DFT results

Formula, Symmetry, System, Functional, Remark, Result
gas-phase reaction WHBr3 → WBr2 + HBr, -, -, ωB97M-V//PBE0-D3(BJ), not checked against measurements; spin-contaminated; the products need a change of spin, enthalpy of activation at 298 K (one step) 297.4 kJ/mol; one-step activation free energy at 298 K and 1 bar 290 kJ/mol; one-step activation free energy at 500 K and 1 bar 286 kJ/mol; one-step activation free energy at 700 K and 1 bar 282 kJ/mol
Gd-substituted wurtzite AlN (25% cation-site substitution), -, "0 GPa, Al36Gd12N48 quasirandom supercell, single configuration, one polar domain", r²SCAN+rVV10, this method missed its lab check, "d33 10.2 pm/V; d31 -4.7 pm/V; d15 -5.5 pm/V; effective thin-film piezoelectric constant d33,f, clamped in plane, along c 6.25 pm/V"
dissociative ionization of gaseous ZrCl(OH)2 into Zr(OH)2 + Cl⁺ + 2 e⁻ by electron impact, -, -, B2GP-PLYP-D3(BJ)//ωB97X-D3(BJ), not checked against measurements; a ground state's spin is unsure, thermochemical reaction threshold ΔE(0 K) 18.38 eV
Mo(110) with adsorbed MoOF3, -, -, rev-vdW-DF2, this method missed its lab check, "surface binding energy of the adsorbate, Eb (negative if bound) -4.23 eV; formation energy referenced to solid Mo and gas-phase HF, H2O and H2 -4.16 eV"
perfect crystal of fcc Ir, -, "uniaxial extension normal to (111), 0 K, transverse dimensions held constant, no shearing, minimal periodic cell forbids slip, + = tension", PBEsol, -, normal component of stress at 18% extension 56.1 GPa; normal component of stress at 18.75% extension 56.1 GPa; normal component of stress at 19.5% extension 55.9 GPa; normal component of stress at 21% extension 55.2 GPa; normal component of stress at 24% extension 53.0 GPa; normal component of stress at 27% extension 49.8 GPa
substitutional N on the O site in freestanding SnO monolayer, -, -, r²SCAN+rVV10+SOC, an unsure charge correction; such values missed their lab check, "transition level ε(-/2-) measured from the VBM 4.14 eV; transition level ε(-/2-) measured down from the CBM -0.74 eV; Fermi-level position of the -1/-2 charge-state transition, with the vacuum level as zero -1.72 eV"
an isolated pair of neutral Sc and Ti atoms, -, "lowest electronic state found, relative to the separate atoms", scalar-relativistic PBE0, not checked against measurements, V(r = 0.2 Å) 8850.5 eV; V(r = 0.25 Å) 5565.0 eV; V(r = 0.3 Å) 3647.8 eV; V(r = 0.35 Å) 2469.0 eV; V(r = 0.4 Å) 1719.4 eV; V(r = 0.45 Å) 1237.6 eV
GaN, -, "vacancy–Al complex (v_Ga–Al_Ga), charge 0, spin 3/2, about Cs symmetry, nucleus: Ga with 4 N at 1.92 to 1.96 Å, 1.92 Å from the atom with the most spin, mean of 2 alike, the higher in isotropic coupling's size of 2 such", HSE06, the isotropic part lacks core polarization, "isotropic hyperfine parameter a(⁶⁹Ga) -31.6 MHz; b(⁶⁹Ga) (axial hf term, A∥ = a + 2b) -0.39 MHz"
"Pca2₁ Hf0.5Zr0.5O2 with 6.25% La on cation sites, compensated by vacancies on 1.56% of O sites", -, "single-domain (001) epitaxial film at +2% in-plane biaxial strain, single Hf15Zr15La2O63 SQS, 1 ∥ long axis, 3 ∥ polarization defined relative to the fluorite phase", r²SCAN+rVV10, -, clamped-ion piezoelectric constant e33 0.56 C m⁻²; relaxed-ion minus clamped-ion piezoelectric constant e33 -2.68 C m⁻²; clamped-ion elastic constant C33 404 GPa
amorphous In-Ga-Zn-O (In:Ga:Zn = 3:1:1), -, "In atom (with a share of the trapped electrons; neighbours O at 2.10, 2.16, 2.16, 2.18 and 2.52 Å; nearest metal Ga at 3.19 Å; 2.14 Å from the defect) at an O vacancy (charge 0; the missing O was bonded to 3 In and 1 Ga; nearest metals In at 2.1 Å, In at 2.1 Å, Ga at 2.2 Å, In at 2.4 Å and In at 2.6 Å)", LAK on r²SCAN geometries, "such values missed their lab check, which had only other elements; a learned potential made the glass; it may ionize in a larger cell", C_Q(¹¹⁵In) -167 MHz; quadrupolar asymmetry parameter ηQ 0.77
ZrF4 + HCOOH → Zr(HCOO)F3 + HF (gas-phase protonolysis), -, -, ωB97X-D3(BJ), -, length of the newly formed Zr–O bond in the first product 2.18 Å; MBO(Zr–O) for the new bond in the first product 0.97; Hirshfeld charge of Zr in the first product 0.96 e; H-F bond length in the second product (bond formed by the reaction) 0.93 Å; Mayer bond order between the newly bonded H and F atoms in the second product 0.97
"Pca2₁ Hf0.5Zr0.5O2 with 12.5% In on cation sites, compensated by vacancies on 3.12% of O sites", -, "cell and ions relaxed to zero stress, single Hf14Zr14In4O62 SQS cell", HSE06, not checked against measurements, a lattice parameter 5.253 Å; b 5.062 Å; c-axis lattice constant 5.107 Å
Al/Co-terminated CoAl(110) with adsorbed AlI, -, -, detailed balance with unit sticking on rev-vdW-DF2, this method missed its lab check on binding energies, base-10 logarithm of the desorption rate constant in s⁻¹ at 200 °C -15.7; base-10 logarithm of the desorption rate constant in s⁻¹ at 300 °C -10.1; base-10 logarithm of the desorption rate constant in s⁻¹ at 400 °C -6.3
gas-phase dissociative electron attachment e⁻ + Hf(OEt)4 → Hf(OEt)3⁻ + OEt, -, -, B2GP-PLYP-D3(BJ)//ωB97X-D3(BJ), not checked against measurements; a structure keeps a stray imaginary mode, thermochemical reaction threshold ΔE(0 K) 4.81 eV
single Ru adatom on Cu(111) with Si in a quarter of its top layer, -, -, RPBE, the same calculation in r2SCAN+rVV10 missed its lab check on metal adatoms; a lower site may have been missed; functionals disagree on its spin; the added element's arrangement is assumed, energy change on adsorbing an isolated atom on the surface (negative if bound) -3.832 eV
gas-phase reaction Hf(N(CH3)2)3Cp + SiH(NH2)3 → HfH(N(CH3)2)2Cp + Si(NH2)3(N(CH3)2), -, second reactant: a molecular model of a hydride on nitride; surface modeled: silicon nitride, ωB97X-D3(BJ), -, entropy of the singlet transition state for step 2 of 2 relative to the separated reactants at 298 K and 1 bar -244.8 J/(mol K); zero-point correction to the barrier measured from the separated reactants for step 2 of 2 on the singlet pathway 15.1 kJ/mol
amorphous In-Ga-Zn-O (In:Ga:Zn = 1:2:1), -, "Ga atom (neighbours O at 1.82, 1.82, 1.85 and 1.86 Å; nearest metal In at 2.81 Å; 2.46 Å from the defect) at interstitial H (charge 0; as unbonded H; nearest metals Zn at 2.3 Å, Ga at 2.5 Å, Zn at 2.7 Å, Ga at 2.7 Å and In at 2.7 Å)", r2SCAN, a learned potential made the glass; this method's Ga and In couplings were 30 to 70% too small in two measured radicals; the isotropic part lacks core polarization; this form is never the stable one in HSE06, isotropic ⁶⁹Ga hyperfine interaction A_iso -51.8 MHz; smallest-magnitude principal component of the ⁶⁹Ga HFC tensor -50.0 MHz; ⁶⁹Ga HFC tensor principal value of intermediate magnitude -51.4 MHz; largest-magnitude principal value of the ⁶⁹Ga hyperfine tensor -54.0 MHz
amorphous In-Ga-Zn-O (In:Ga:Zn = 1:3:6), -, "O atom (neighbours Ga at 1.83 Å (which has 4 O), Zn at 1.97 Å (4 O), Zn at 2.10 Å (4 O), Zn at 2.25 Å (5 O); 2.92 Å from the defect) at an O vacancy (charge +1; the missing O was bonded to 1 Ga and 3 Zn; nearest metals Zn at 1.7 Å, Zn at 1.7 Å, Zn at 2.5 Å, Ga at 2.8 Å and Zn at 3.1 Å)", HSE06 on r²SCAN geometries, a learned potential made the glass; this form is never the stable one in HSE06, atomic s spin population ρs in the PAW sphere 0.006 electrons; atomic p spin population (PAW sphere) 0.032 electrons
monoclinic O2Zr, "P2_1/c, monoclinic", substitutional Pb on the Zr site, DD-RSH-CAM, this charge state isn't settled, "r_min(Pb–O), charge state q = +2 2.08 Å; Pb displacement from the ideal lattice site, charge state +2 0.23 Å; r_min(Pb–O), charge state q = 0 2.10 Å; Pb displacement from the ideal lattice site, charge state 0 0.04 Å; r_min(Pb–O), charge state q = -2 2.25 Å; Pb displacement from the ideal lattice site, charge state -2 0.13 Å"
"tetragonal (P42/nmc) phase of HfO2 doped with Sm on 12.5% of cation sites, with 3.12% of the O sites vacant for charge compensation", -, "cell and ions relaxed to zero stress, single Hf28Sm4O62 SQS cell", r²SCAN+rVV10, "the tetragonal cell is distorted, and is tetragonal only on average; nearer to cubic than to tetragonal", ρ 10.146 g/cm^3; effective frequency of the polar phonons 242 1/cm
gas-phase dissociative electron attachment e⁻ + Al(iPr)3 → Al(iPr)2⁻ + iPr, -, -, r²SCAN-D4//ωB97X-D3(BJ), not checked against measurements, thermochemical reaction threshold ΔE(0 K) 1.75 eV
β-Si3N4, P63/m, "Ta on Si's site, charge 0, spin 1/2, about Cs symmetry, nucleus: Ta with 5 N at 1.94 to 2.73 Å, part of the defect and with the most spin", r²SCAN on HSE06 geometries, "transition-metal guests' couplings missed their lab check; the orbital term is left out, and may be large; the isotropic part lacks core polarization; in a test radical the isotropic part was over 25% off the all-electron value", anisotropic hf constant b(¹⁸¹Ta) (defined by A∥ = a + 2b) 53.0 MHz
breakdown of CNH already adsorbed on rhodium (111) into NH* and adsorbed C, -, -, rev-vdW-DF2, not checked against measurements, "energy change of the surface reaction, each species adsorbed on its own -0.34 eV"
Ge-Si bond breaking by H2O in the water-solvated GeH(GeH3)(SiH3)-SiH3 cluster model of SiGe, -, "3 additional explicit water molecules, pure water, direct pathway without an adduct", PBE0-D3(BJ)/SMD//B3LYP-D4, this method missed its lab check; the change with temperature is unreliable; ωB97M-V's barriers for Ge and SiGe are far above those from measured etch rates, log10(k_Eyring/s⁻¹) per bond at 80 °C in pure water -17.6; log10(k_Eyring/s⁻¹) per bond at 160 °C in pure water -13.3
bare Ru(0001), -, "reaction MoO2Cl2 → MoOCl2* + O* at a full inhibitor layer of acetic acid (bound by AcOH → C2H3O2* + ½ H2; 7.6 per nm²), less one molecule per cell,, 1.57 nm² cell", r²SCAN+rVV10, an unconfirmed saddle, Bader partial charge on the reacting Mo atom in the transition-state structure 2.25 e; Bader partial charge on the reacting O atom in the transition-state structure -0.96 e
the aqueous equilibrium [Sr(H2O)9]²⁺ + NH3 ⇌ [Sr(NH3)(H2O)8]²⁺ + H2O, -, -, r²SCAN-D4/SMD//B3LYP-D4 with 12 explicit outer waters, the same calculation in ωB97M-V/SMD missed its lab check; the method's mean absolute error on like measurements is 1.9 log units, lg K for complex formation at 25 °C 0.9
the gas-phase dissociation HfCpH3⁻ → HfH3⁻ + Cp, -, -, ωB97M-V//ωB97X-D3(BJ), not checked against measurements; a ground state's spin is unsure, D(0 K) 4.89 eV
(111) interface with fcc Ir below and fcc Al above, -, "stack given from the bottom up, maximum strain 1.9%, parallel close-packed rows", PBEsol + Landauer transport, the same calculation in r2SCAN missed its lab check; an idealized interface, "specific resistance 0.844 fΩ m²; 1 − T̄ for electrons incident from the lower Ir (T̄ = mean transmission probability) 62.8 %; average electron reflection coefficient, incident from the top Al 54.3 %; Landauer conductance per unit cross-sectional area 0.6929 ×10¹⁵ S/m²"
"MoF6 adsorbed on hydroxylated anatase TiO2(001), with 4.7 terminal OH per nm²", -, "coverage 0.78 per nm², intact", ωB97M-V//r²SCAN+rVV10, "not checked against measurements; the real surface's reconstruction is left out; at best metastable, as a reacted form is lower in r2SCAN+rVV10", "adsorption energy, negative when adsorption is favourable -1.29 eV"
AsGa, "F-43m, cubic", "Ga-site Cr in the core of the 90° Ga-core Shockley partial, Burgers vector 1/6⟨112⟩, line along ⟨110⟩, glide plane (111), core structure: glide set, with the double-period reconstruction, one defect per 16.0 Å of line", r2SCAN, -, "distance between chromium and its closest atom in the bulk, charge -1 2.46 Å; net charge on the chromium atom from Löwdin population analysis, for the bulk defect with total charge -1 0.86 e; Hirshfeld magnetic moment of Cr in the bulk in charge state -1 3.57 μ_B"
MoH(NH3)Cp2 adsorbed on Mo/N-terminated β-Mo2N(001), -, -, r²SCAN+rVV10//rev-vdW-DF2, the same calculation in rev-vdW-DF2 missed its lab check, "formation energy referenced to solid Mo and gas-phase CH4, NH3 and H2 8.86 eV"
Si, -, "vanadium on a lattice site, lowest-energy configuration for each charge state", r2SCAN, the spin is unsure, "algebraically smallest eigenvalue of Pij, the elastic dipole tensor, in the 0 charge state (positive if the crystal expands) 2.3 eV; intermediate principal elastic dipole component, charge 0 (sign convention: positive = expansive) 2.3 eV; maximum eigenvalue of the elastic dipole tensor Pij for q = 0 (positive = expansive) 5.0 eV"